Simulation summary

Crystal; Case; Method; Remark; Result
clean InAs(110); "reaction Si2H6(g) → SiH3* + SiH3* (dissociative adsorption; SiH3 goes to the In atom and SiH3 to the As atom) at two bonded surface atoms (bare In and bare As), 1.57 nm² cell"; r2SCAN+rVV10; this method missed its lab check on barriers; "surface reaction barrier from the adsorbed reactant, E_act 1.47 eV; relative energy of the transition state (zero = separated reactants) 0.89 eV; reverse reaction barrier 1.80 eV; max(E_j − E_i) over all states i and later states j of the reaction path 1.47 eV"
silicon-rich hydrogenated amorphous silicon nitride (SiN:H) with 13% H (modelled as Si52N56H16); reaction Si-N + HBr → Si-Br + H-N of one molecule with one Si-N bond, at one 1.78 Å bond picked for a low transition state, with the attacked Si bonded to 3 N and 1 Si, and the leaving N to 3 Si at angles of 103° and 113° to the bond; rev-vdW-DF2 on r2SCAN+rVV10 geometries; "barely checked against measurements; the glass is a bond-switching model; probably about 0.2 eV too low, to judge by coupled cluster on molecules; next to no barrier is left with zero-point energy; the attacked bond doesn't fully break"; E_TS − E(lowest state of the molecule beside the bond) 0.05 eV
slab of Ge(110) whose top-layer atoms are each capped with one H; "etch step (*Ge)(*GeH)Ge(OH)2 + H2O(g) + H2O(g) → (*GeH)Ge(OH)3 + *GeH + H2O(g) (H2O breaking the Ge-Ge back bond, with a second H2O as the proton's relay; once the site has reacted with 1 H2O), 1.36 nm² surface cell"; rev-vdW-DF2//r2SCAN+rVV10; r2SCAN+rVV10 missed its lab check on barriers; "E(TS) − E(adsorbed reactants) 0.98 eV; transition state energy E_TS referenced to the free reactants -0.03 eV; reverse activation energy relative to the adsorbed products 0.58 eV"
otherwise clean GaN(112̄0) surface; "reaction N2H4(g) + C2H5* → N2H3* + C2H6(g) (exchange with a surface group; the molecule's H atom bonds to the surface group's C atom, and the rest of the molecule stays on the surface) at a surface Ga atom, neighbouring N site occupied by H, cell area 1.14 nm²"; rev-vdW-DF2//r2SCAN+rVV10; not checked against measurements; "surface reaction barrier from the adsorbed reactant, E_act 1.61 eV; relative energy of the transition state (zero = separated reactants) -0.32 eV; reverse activation energy from the adsorbed products 0.52 eV"
α-cristobalite SiO2(101) with 4.9 single silanols per nm²; etch step (*O)SiF2(CH3) + HF(g) + NH3(g) → *OH + NH3(g) + SiF3(CH3)(g) (HF breaking the last Si-O back bond, with NH3 as the proton's relay), 1.63 nm² cell; HSE06-D3(BJ)//r2SCAN+rVV10 with a ωB97M-V cluster correction; "r2SCAN+rVV10 missed its lab check on barriers; a barrierless path may exist; a higher saddle may lie on the way; a proton is already shared or passed in the adsorbed state; the saddle covers only a later part of the step"; "E(TS) − E(adsorbed reactants) 0.75 eV; overall reaction barrier, taken as the greatest climb from any state to a later one on the energy profile including desorption 1.68 eV"
Si(100)-(2×1), with one H on each dimer atom; etch step (*Si)2(*SiH)Si• + CH3F(g) → (*Si)2(*SiH)SiF + CH3(g) (the dangling bond taking F from CH3F), 1.18 nm² cell; RPBE//r2SCAN+rVV10; "r2SCAN+rVV10 missed its lab check on barriers; semilocal DFT tends to lower or remove radicals' barriers"; "E(TS) − E(adsorbed reactants) 0.72 eV; transition state energy E_TS referenced to the free reactants 0.89 eV; reverse activation energy relative to the adsorbed products 1.54 eV; overall reaction barrier, taken as the greatest climb from any state to a later one on the energy profile including desorption 0.89 eV"
otherwise hydrogen-terminated Si(110) surface; "reaction C2H2(g) → C2H2* (addition to dangling bonds; one C atom bonds to each site) at two top atoms that face each other across a trough (bare Ge and bare Ge), 1.25 nm² surface cell"; HSE06-D3(BJ)//r2SCAN+rVV10; "r2SCAN+rVV10 missed its lab check on barriers; a lower path may exist"; "surface reaction barrier from the adsorbed reactant, E_act 0.11 eV; relative energy of the transition state (zero = separated reactants) -0.10 eV; reverse reaction barrier 2.26 eV; max(E_j − E_i) over all states i and later states j of the reaction path 0.11 eV"
adsorbate-free GaP(110); "etch step *PH2 + *PH → *P + PH3(g) (PH3 forming from PH2 and a neighbouring PH; once the site has reacted with 3 HBr), 1.25 nm² surface cell"; HSE06-D3(BJ)//r2SCAN+rVV10; "not checked against measurements; the initial surface may have a lower form"; reaction barrier 2.15 eV
otherwise clean InN(101̄0) surface; reaction CH3* + H* → CH4(g) (recombinative desorption) at two bonded surface atoms (In-CH3 and N-H), 1.61 nm² surface cell; r2SCAN+rVV10; this method missed its lab check on barriers; "activation energy E_a 2.36 eV; reverse activation energy from the adsorbed products 1.02 eV"
hydroxylated α-Al₂O₃(0001) with 5.1 terminal and 5.1 bridging OH per nm²; reaction O-H* + ZnEt2 → O-ZnEt* + C2H6 (first ligand exchange), 1.37 nm² supercell; rev-vdW-DF2//r2SCAN+rVV10; r2SCAN+rVV10 missed its lab check on barriers; "E(TS) − E(adsorbed reactants) 0.65 eV; transition state energy E_TS referenced to the non-interacting reactants 0.12 eV; reverse activation energy relative to the adsorbed products 2.03 eV; overall barrier for reaction and desorption, taken as the largest uphill energy difference from any earlier to any later state 0.65 eV"
otherwise H-covered AlN(0001); reaction GaCl(g) + NH2* → NH(GaHCl)* (insertion in a surface bond) at a surface Al atom, H on three top atoms in four, a neighbouring Al bears H, 1.00 nm² cell; RPBE//r2SCAN+rVV10; "not checked against measurements; a lower path may exist; the surface rearranged as it relaxed"; "surface reaction barrier from the adsorbed reactant, E_act 2.51 eV; relative energy of the transition state (zero = separated reactants) 1.17 eV"
bare (111) surface of cubic bixbyite Y₂O₃; etch step CH3F(g) → CH3 (on 1 O) + F (on 3 Y) (CH3F breaking its C-F bond), 1.94 nm² surface cell; HSE06-D3(BJ)//r2SCAN+rVV10; not checked against measurements; "E(TS) − E(adsorbed reactants) 1.79 eV; transition state energy E_TS referenced to the free reactants 1.08 eV; activation energy of the reverse reaction 4.00 eV"
otherwise H-covered Ge(001)-2×1; "reaction SiHCl3(g) → SiHCl2* + Cl* (dissociative adsorption; SiHCl2 goes to the Ge atom and Cl to the B atom) at the two atoms of one dimer (bare Ge and bare B), 2.56 nm² cell"; rev-vdW-DF2//r2SCAN+rVV10; r2SCAN+rVV10 missed its lab check on barriers; "surface reaction barrier from the adsorbed reactant, E_act 0.38 eV; relative energy of the transition state (zero = separated reactants) 0.03 eV; max(E_j − E_i) over all states i and later states j of the reaction path 0.38 eV"
LaCl₃(101̄0); ligand transfer Cl* + Al(CH3)3 → CH3* + AlCl(CH3)2, which hands CH3 to a top La atom (originally bonded to 8 Cl), 1.96 nm² surface cell; r2SCAN+rVV10; "this method missed its lab check on barriers; a lower path may exist"; "forward activation barrier starting from the adsorbed reactant 1.44 eV; apparent activation barrier relative to the separated reactants 0.44 eV; reverse activation energy from the adsorbed products 0.06 eV; effective barrier including desorption, defined as the largest rise from any state to a later state 2.00 eV"
otherwise clean AlAs(110); reaction H* + H* → H2(g) (recombinative desorption) at two top atoms that face each other across a trough (Al-H and As-H), 1.36 nm² cell; HSE06-D3(BJ)//r2SCAN+rVV10; r2SCAN+rVV10 missed its lab check on barriers; "E_a 0.66 eV; reverse activation energy relative to the adsorbed products 0.94 eV"
La₂Hf₂O₇ with an amorphous structure; reaction La-O + H2O → La-OH + H-O of one molecule with one La-O bond, via the lowest-energy TS located among the bonds studied; PBE0-D3(BJ) on r2SCAN+rVV10 geometries; "barely checked against measurements; a learned potential made the glass; probably about 0.2 eV too low, to judge by coupled cluster on molecules; the search is unsure in glasses with a metal; the attacked bond doesn't fully break"; E_TS − E(lowest state of the molecule beside the bond) 0.10 eV
β-phase Si₃N₄ (0001) surface functionalized with fluorine at 6.0 atoms/nm² and NH at 6.0 groups/nm²; "etch step (*N)2SiF2 + HF(g) + HF(g) → (*N)SiF3 + *NH + HF(g) (HF breaking the Si-N back bond, with a second HF as the proton's relay; once the site has reacted with 1 HF; the site also has a dative bond to *NH2), 1.50 nm² surface cell"; HSE06-D3(BJ)//r2SCAN+rVV10 with a ωB97M-V cluster correction; "r2SCAN+rVV10 missed its lab check on barriers; a higher saddle may lie on the way; a lower path may exist"; "E(TS) − E(adsorbed reactants) 1.60 eV; transition state energy E_TS referenced to the free reactants 0.62 eV"
bare TiO₂ anatase (101); ligand transfer O* + CF4 → O-CF3* + F*, which hands F to a top Ti atom (originally bonded to 5 O), 1.55 nm² surface cell; rev-vdW-DF2//r2SCAN+rVV10; not checked against measurements; "forward activation barrier starting from the adsorbed reactant 2.25 eV; apparent activation barrier relative to the separated reactants 2.06 eV; E_a,rev 3.19 eV; largest cumulative energy rise between any state and a later one on the reaction pathway 2.25 eV"
Ru(101̄0) with its terrace covered by 6.5 Cl per nm²; etch step *RuO2Cl + *Cl → RuO2Cl2(g) (the Ru is an adatom, and takes Cl from the terrace), 0.92 nm² surface cell; rev-vdW-DF2//r2SCAN+rVV10; "not checked against measurements; a higher saddle may lie on the way; its electronic state is in doubt; r2SCAN+rVV10's magnetism here may be an artefact; the saddle may be that of another motion"; "energy barrier 0.77 eV; effective barrier including desorption, defined as the largest rise from any state to a later state 5.51 eV"
hydroxylated m-HfO₂(1̄11) surface bearing 2.3 terminal and 2.3 bridging OH plus 2.3 H₂O per nm²; reaction O-H* + SiH3(NiPr2) → O-SiH3* + HNiPr2 (first ligand exchange), 1.31 nm² surface cell; rev-vdW-DF2//r2SCAN+rVV10; "r2SCAN+rVV10 missed its lab check on barriers; a higher saddle may lie on the way"; "surface reaction barrier from the adsorbed reactant, E_act 0.41 eV; relative energy of the transition state (zero = separated reactants) -0.17 eV"
H-covered Ge(001)-2×1; "reaction C (second layer) + Ge (top layer) → C (top layer) + Ge (second layer) (direct exchange between the top two layers; the two bonded atoms swap places directly, with no adatom or vacancy to help), 2.56 nm² cell"; rev-vdW-DF2//r2SCAN+rVV10; "not checked against measurements; a structure isn't fully relaxed; the path was followed in a higher electronic state"; "E_a, largest rise from a local minimum to a saddle point 2.63 eV; back-reaction barrier (largest minimum-to-saddle climb) 3.46 eV"
hydroxylated rutile SnO₂(110) with 4.7 terminal OH and 4.7 μ-OH per nm²; "reaction O-ZnMe* + H2O → O-Zn(OH)* + CH4 (co-reactant's ligand exchange; following O-H* + ZnMe2 → O-ZnMe* + CH4; the grafted Zn is bonded to one O and one OH of the surface), 1.29 nm² surface cell"; r2SCAN+rVV10; "this method missed its lab check on barriers; sensitive to the slab's thickness"; "surface reaction barrier from the adsorbed reactant, E_act 1.10 eV; relative energy of the transition state (zero = separated reactants) 0.20 eV"
adsorbate-free InP(110); etch step XeF2(g) → 2 F (each on 1 In) + Xe (near the surface, with no covalent bond to it) (XeF2 breaking its Xe-F bond), 1.47 nm² surface cell; RPBE//r2SCAN+rVV10; not checked against measurements; "forward activation barrier starting from the adsorbed reactant -0.02 eV; apparent activation barrier relative to the separated reactants -0.17 eV; E_a,rev 2.78 eV"
TiN(111)-Ti termination, bare; etch step Cl2(g) → 2 Cl (each on 3 Ti) (Cl2 breaking its Cl-Cl bond), 0.93 nm² surface cell; r2SCAN+rVV10; "not checked against measurements; no saddle was found; r2SCAN+rVV10's magnetism here may be an artefact"; reaction barrier with respect to the path's starting point 0.00 eV
bare bixbyite In2O3(111); etch step F2(g) → F (on 1 In and 1 O) + F (on 2 In), with the surface's In-O parted (F2 breaking its F-F bond), 1.78 nm² cell; r2SCAN+rVV10; "not checked against measurements; no saddle was found; the barrier from the intact adsorbed state is unknown"; activation barrier with respect to the path's initial configuration 0.00 eV
MgCl₂(101̄4); ligand transfer Cl* + HI → I* + HCl, which hands I to a top Mg atom (originally bonded to 5 Cl), 1.56 nm² surface cell; rev-vdW-DF2//r2SCAN+rVV10; "r2SCAN+rVV10 missed its lab check on barriers; a lower path may exist; the saddle may be that of another motion"; "forward activation barrier starting from the adsorbed reactant 0.81 eV; apparent activation barrier relative to the separated reactants 0.53 eV; reverse activation energy from the adsorbed products 0.21 eV"
β-ZrF4(-111); ligand transfer F* + AlCl2(CH3) → Cl* + AlFCl(CH3), which hands Cl to a top Zr atom (originally bonded to 6 F), 1.80 nm² cell; rev-vdW-DF2//r2SCAN+rVV10; "r2SCAN+rVV10 missed its lab check on barriers; a higher saddle may lie on the way"; "forward activation barrier starting from the adsorbed reactant 0.58 eV; apparent activation barrier relative to the separated reactants -0.74 eV; reverse activation energy from the adsorbed products 0.34 eV; effective barrier including desorption, defined as the largest rise from any state to a later state 1.35 eV"